Computed values

When the F–Fe pair (neutral atoms, isolated) (lowest electronic state found, relative to the separate atoms) is calculated with scalar-relativistic MP2 (remark: not checked against measurements), the potential energy of interaction with the atoms 0.125 Å apart is 11315.3 eV, the potential energy of interaction with the atoms 0.15 Å apart is 8185.2 eV, the potential energy of interaction with the atoms 0.2 Å apart is 4645.5 eV, the potential energy of interaction with the atoms 0.25 Å apart is 2881.3 eV, the potential energy of interaction with the atoms 0.3 Å apart is 1922.2 eV and the potential energy of interaction with the atoms 0.35 Å apart is 1345.6 eV. We ran DFT (r2SCAN) on a free-standing 0.95 nm diameter [100] nanowire of IrSi (space group Pnma) (28 atoms per repeat, as Ir14Si14) and found that its DOS at E<sub>F</sub> is 0.585 states/(eV atom). When Co-vacancy-assisted migration of Co-site Zn in hcp cobalt (path: the lowest for long-range travel within one plane) is calculated with DFT (PBEsol) (remark: a rival form or path lies close; the same calculation in RPBE missed its lab check), the ΔP<sub>min</sub>, lowest principal value of the transition-state elastic dipole tensor less the orientational average of the ground-state one (P > 0 for expansion) is -1.6 eV, the second-largest eigenvalue of the migration dipole tensor P<sub>sad</sub> − ⟨P<sub>gs</sub>⟩, ground state averaged over its orientations, positive sign for dilation is -0.7 eV and the max. principal value of the migration dipole tensor, transition state minus orientational average of the ground state (> 0 for expansion) is 8.5 eV. When an MFM capacitor at V = 0 (film: Pca21 Hf<sub>0.5</sub>Zr<sub>0.5</sub>O<sub>2</sub> (001), both electrodes: Mo (110)) (8 cation planes thick, ordered alloy, bcc Mo strained to fit the film, abrupt single-domain model, polarization counted from cubic fluorite, with Y in place of all the outermost cations and 1/2 O removed for each outermost cation at its top interface, polarized toward the top interface) is calculated with r²SCAN+rVV10 (remark: not checked against measurements), the P<sub>⊥</sub> (E = 0, mid-film structure, vs. cubic fluorite) is 48.6 μC/cm2, the displacement field D in the middle of the film is 46.9 μC/cm2, the out-of-plane strain at the film centre with respect to bulk constrained to the same in-plane lattice is 0.2 % and the average out-of-plane polar displacement of cations relative to anions in the bulk is 0.29 Å. When H2O adsorbed on Si-terminated C49-TiSi2(021) (axes a < c < b) is calculated with rev-vdW-DF2 (remark: this method missed its lab check), the binding energy to the surface (negative if bound) is -0.40 eV. When the gas-phase reaction GaF2(OH) → GaF2 + OH is calculated with a collision-limit estimate on ωB97M-V//PBE0-D3(BJ) (remark: not checked against measurements), the log10 of the upper limit to the high-pressure-limit rate constant (s⁻¹) at 200 °C is -27.3, the log10 of the upper limit to the high-pressure-limit rate constant (s⁻¹) at 300 °C is -19.5 and the log10 of the upper limit to the high-pressure-limit rate constant (s⁻¹) at 400 °C is -14.0. When the band of the O-H stretch of OH bonded to Al (3 modes per cell) on amorphous Al<sub>2</sub>O<sub>3</sub> with a surface OH density of 7.2 nm⁻² (1.1 nm² cell) is calculated with rev-vdW-DF2 (remark: one small patch, and a learned potential made the glass), the mean length of the bonds involved in the stretch is 0.968 Å. We ran DD-RSH-CAM on Ta<sub>Mo</sub> in α-molybdenum ditelluride (remark: this method missed its lab check) and found that its max. stable charge state q is 0.00 e and its lowest stable charge state q is -1 e. We ran r²SCAN+rVV10//rev-vdW-DF2 on SiH overlayer on Ni(111) (0.85 nm² cell) (remark: not checked against measurements) and found that its average formation energy per adsorbate at a coverage of 1.2 nm⁻², relative to gas-phase SiH<sub>4</sub> and H<sub>2</sub> is -1.13 eV, its average formation energy per adsorbate at a coverage of 4.7 nm⁻², relative to gas-phase SiH<sub>4</sub> and H<sub>2</sub> is -1.30 eV, its average formation energy per adsorbate at a coverage of 7.1 nm⁻², relative to gas-phase SiH<sub>4</sub> and H<sub>2</sub> is -1.34 eV, its average formation energy per adsorbate at a coverage of 9.4 nm⁻², relative to gas-phase SiH<sub>4</sub> and H<sub>2</sub> is -1.36 eV, its average formation energy per adsorbate at a coverage of 11.8 nm⁻², relative to gas-phase SiH<sub>4</sub> and H<sub>2</sub> is -1.15 eV and its average formation energy per adsorbate at a coverage of 18.9 nm⁻², relative to gas-phase SiH<sub>4</sub> and H<sub>2</sub> is -0.28 eV. When a freestanding 0.71 nm (10-10) film of osmium (Os) (space group No. 194) (6 atomic layers, both faces Os-terminated and cut 0.79 Å above the next layer, 300 K, current along [1-210]) is calculated with PBEsol on rescaled r²SCAN geometries (remark: not checked against measurements; functionals differ widely on its moments), the ballistic conductance normalised to width is 16.1 G₀/nm, the G<sub>ballistic</sub>/A is 1.75 ×10¹⁵ S/m², the bulk-normalized ballistic conductance per area is 1.48 and the (σ/τ)/(σ/τ)_bulk at equal constant τ is 0.963. We ran DFT (r2SCAN) on an O atom (bonded to 3 In and 1 Zn; 3.04 Å from the defect) at an O vacancy (charge +2; the missing O was bonded to 1 In and 2 Zn; nearest metals Zn at 2.2 Å, Zn at 2.3 Å, In at 2.4 Å, Zn at 3.1 Å and In at 3.1 Å) in non-crystalline In–Ga–Zn oxide with [In]:[Ga]:[Zn] = 2:1:3 (remark: not checked against measurements; a learned potential made the glass; without the cell's charged background, about 0.2 eV higher per unit of positive charge; with the core hole its sign may differ) and found that its initial-state ΔBE(O 1s) vs. the O mean in the defect-free film is 0.64 eV and its initial-state O 1s core-level shift (CLS) from the same atom's binding energy in the pristine structure is 0.75 eV. When the aqueous equilibrium [Co(HSO4)(H2O)5]⁺ ⇌ [Co(SO4)(H2O)5] + H⁺ (ligand, in any protonation state: sulfate) is calculated with LC-ωPBE-D3(BJ)/SMD//B3LYP-D4 with no outer waters and a literature proton hydration energy (remark: the same calculation in ωB97M-V/SMD missed its lab check; the method's mean absolute error on like measurements is 4.1 log units), the pKa (25 °C) is -1.5. When atomic F adsorbed on Si-terminated MnP-type RhSi(011) (axes b < a < c) is calculated with rev-vdW-DF2, the zero-point energy change on adsorption (ΔZPE) is 0.06 eV, the net charge of the adsorbed species by Bader analysis is -0.86 e, the work function change upon adsorption at one adsorbate per 1.58 nm² is 0.25 eV and the highest harmonic vibrational frequency of the adsorbate is 620 1/cm. When the gas-phase reaction CoCp2 + H2O → CoCp(OH) + CpH is calculated with ωB97M(2)//PBE0-D3(BJ) (remark: not checked against measurements; the saddle lies below the separated products; far from the other functionals; a ground state's spin is unsure; the products need a change of spin; the barrier from the reactants' complex may be much higher), the one-step activation enthalpy at 298 K relative to the separated reactants is 164.8 kJ mol⁻¹. We ran r²SCAN+rVV10 on acetylacetone (enol) adsorbed on bare Ge(100), with buckled dimers (p(2×2)) (coverage 0.78 per nm², intact) and found that its deformation energy of the substrate is 0.52 eV, its distortion energy of the adsorbate, E<sub>dist</sub>,ads is 2.59 eV, its interaction energy of the deformed adsorbate and surface is -4.36 eV and its non-local van der Waals contribution to the adsorption energy is -0.40 eV. We ran HSE06 on r²SCAN geometries on an O atom (bonded to 2 In and 1 Zn at 1.99 to 2.05 Å) in non-crystalline In–Ga–Zn oxide with [In]:[Ga]:[Zn] = 10:1:1 (defect-free, quenched sample 2) (remark: such values missed their lab check; a learned potential made the glass) and found that its ¹⁷O NMR quadrupolar coupling parameter C_Q is 4.85 MHz. When C<sub>Mg</sub> in rock-salt magnesia (charge -2, 2 unpaired electrons, C relaxed off the site, like an interstitial beside a vacancy) is calculated with PBEsol (partly with r²SCAN force constants) + T-matrix (remark: not checked against measurements; the defect's scattering is probably a little low; a weak resonance can come from the cell's size; leaves out scattering by the defect's spin or reorientation), the resonance frequency for phonon scattering is 2.5 THz. When the Cs–La pair (neutral atoms, isolated) (lowest electronic state found, head-on collision, by centre-of-mass energy) is calculated with scalar-relativistic PBE0 (remark: not checked against measurements), the closest-approach distance at 1000 eV is 0.752 Å and the closest-approach distance at 3000 eV is 0.538 Å. We ran r²SCAN+rVV10 on the reaction O-H* + Ru(tmm)(CO)3 → O-Ru(CO)3(tmm·H)* (Ru(tmm)(CO)3 = tricarbonyl(trimethylenemethane)ruthenium) at a full inhibitor layer of ethanol (bound by EtOH + OH* → C2H5O* + H2O; 4.1 per nm²), less one molecule per cell, on a-TiO<sub>2</sub> (4.1 OH/nm²) (1.46 nm² cell) (remark: one patch of a glass that a learned potential made) and found that its Bader net atomic charge of the reacting H at the saddle point is 0.50 e, its Bader net atomic charge of the reacting Ru at the saddle point is 1.03 e and its Bader net atomic charge of the reacting C at the saddle point is -0.21 e. When the reaction Hf(N(CH3)2)2(NH)* → Hf(N(CH3)2)2N* + H* on Hf/N-terminated HfN(100) is calculated with rev-vdW-DF2, the N-H bond length in the transition state (breaking bond) is 1.52 Å, the rigid-slab imaginary frequency at the first-order saddle point, given as a positive number is 1335 1/cm, the net Bader charge of the adsorbate at the transition state is -1.01 e and the E<sub>ZPE</sub>(TS) − E<sub>ZPE</sub>(IS) is -0.12 eV. When indium(III) phosphide (InP) (space group No. 216) (under a constant hydrostatic tension of 2 GPa, in shear on (111) along [11-2], other stresses relaxed, stress and strain counted from the hydrostatic state) is calculated with DFT (r2SCAN), the volumetric strain at a shear strain of 42% is -5.9 %, the volumetric strain at a shear strain of 45.5% is -7.0 % and the volumetric strain at a shear strain of 49% is -8.4 %. When a single Cu adatom on monolayer MoS2 under 1.5% of biaxial tension is calculated with HSE06//r²SCAN+rVV10 (remark: the same calculation in r2SCAN+rVV10 missed its lab check on barriers), the hopping barrier along the easiest diffusion direction is 0.323 eV. We ran harmonic transition-state theory on rev-vdW-DF2 on the reaction Ir(MeCp)(chd)* + O* → Ir(cyclo[C(CH2)CHCHCHCH])(chd)* + OH* on Ir(211) (chd: 1,3-cyclohexadiene) (remark: this method missed its lab check on barriers; a pose with a barely broken bond is lower) and found that its log₁₀(k_−1/s⁻¹), reverse step, per site with θ = 1 for each reacting adsorbate, T = 300 °C is -12.8. We ran ωB97M-V//ωB97X-D3(BJ) on the gas-phase dissociative electron attachment e⁻ + Co(EtCp)H → CoH⁻ + EtCp (remark: not checked against measurements; a ground state's spin is unsure) and found that its reaction threshold energy from thermochemistry at 0 K is 2.64 eV. We ran LAK on r²SCAN geometries on an O atom (bonded to 2 Ga and 1 Zn; to 1 In, 2 Ga and 1 Zn without the defect; 2.47 Å from the defect) at an O vacancy (charge +2; the missing O was bonded to 2 Ga and 1 Zn; nearest metals Ga at 2.3 Å, Zn at 2.4 Å, Ga at 2.4 Å, Ga at 3.1 Å and In at 3.5 Å) in glassy InGaZnO<sub>4</sub> (remark: such values missed their lab check; a learned potential made the glass) and found that its ¹⁷O NMR quadrupolar coupling parameter C_Q is 3.84 MHz. When a Ga atom (bonded to 4 O; 3.71 Å from the defect) at an O vacancy holding one H (charge +1; as H on metal; the missing O was bonded to 2 In, 1 Ga and 1 Zn; nearest metals Zn at 1.9 Å, In at 2.2 Å, Ga at 2.4 Å, In at 2.6 Å and Zn at 3.1 Å) in non-crystalline In–Ga–Zn oxide with [In]:[Ga]:[Zn] = 2:1:2 is calculated with HSE06 on r²SCAN geometries (remark: such values missed their lab check; a learned potential made the glass), the ⁷¹Ga QCC (C_Q) is 10.3 MHz. When InP (F-43m) with 6.25% of the P atoms replaced by S (1.2×10²¹ cm⁻³) (periodic array of neutral dopants, at the undoped r2SCAN+rVV10 lattice, no spin-orbit coupling) is calculated with TASK on r²SCAN geometries (remark: the same calculation in HSE06 missed its lab check; the sampled k-points may miss some valleys), the blue shift of the absorption edge of the undoped host at the same electron concentration in jellium is 0.937 eV, the optical mass m<sub>opt</sub> with the donors replaced by host atoms and jellium at the same free-electron count is 0.308 mₑ and the bare plasma energy of the jellium-doped host at the same electron density is 2.34 eV. When Cr<sub>Ga</sub> in ZB gallium(III) arsenide is calculated with hybrid DFT (HSE06) (remark: spin-orbit coupling matters here, and is left out; less sure for a partly filled d or f shell; this method missed its lab check), the transition level ε(0/-1) measured from the VBM is 0.63 eV and the transition level ε(0/-1) measured down from the CBM is 0.72 eV. In experiments on GaAs (F-43m), the defect level above the valence band is 0.64 eV (for Cr, deep acceptor, Cr introduced by diffusion, approximate) and the defect level below the conduction band is 0.79 eV (single crystal, for Cr, deep acceptor, compensated, photoconductivity). We ran r²SCAN+rVV10//rev-vdW-DF2 on the reaction Rh(C2H4)2(Cp)* + O* → Rh(cyclo[CCHCHCHCH])(C2H4)2* + OH* on Rh(111) (remark: the same calculation in rev-vdW-DF2 missed its lab check; the slab's lower magnetic state isn't used) and found that its barrier height from the separately adsorbed reactants is 1.24 eV. When the gas-phase reaction BH2Me → BHMe + H is calculated with ωB97M(2)//PBE0-D3(BJ) (remark: not checked against measurements), the bond strength as the dissociation enthalpy at T = 298 K is 437.0 kJ mol⁻¹. When the N–Ar pair (neutral atoms, isolated) (lowest electronic state found, the interaction energy over the bare nuclei's repulsion) is calculated with scalar-relativistic r²SCAN (remark: not checked against measurements), the V(r)/[Z₁Z₂e²/(4πε₀r)] at a separation of 0.8 Å is 0.0331, the V(r)/[Z₁Z₂e²/(4πε₀r)] at a separation of 0.9 Å is 0.0217, the V(r)/[Z₁Z₂e²/(4πε₀r)] at a separation of 1 Å is 0.0143, the V(r)/[Z₁Z₂e²/(4πε₀r)] at a separation of 1.1 Å is 0.00961, the V(r)/[Z₁Z₂e²/(4πε₀r)] at a separation of 1.2 Å is 0.00673 and the V(r)/[Z₁Z₂e²/(4πε₀r)] at a separation of 1.3 Å is 0.00497. We ran DFT (r2SCAN) on Nb-doped InGaZnO<sub>4</sub> (R3m, 25% of Ga sites substituted, 3.1×10²¹ cm⁻³) (crystal with Ga and Zn in separate layers, periodic array of neutral dopants, at the undoped r2SCAN lattice, site symmetry m, no spin-orbit coupling) (remark: not checked against measurements; another form is close in energy, and other methods may prefer it; dopant states pin the Fermi level, so the carrier count is an estimate) and found that its total spin moment per impurity is 1.2 μB, its local magnetic moment of Nb is 0.85 μB and its spin magnetic moment on the atoms coordinating Nb is 0.05 μB.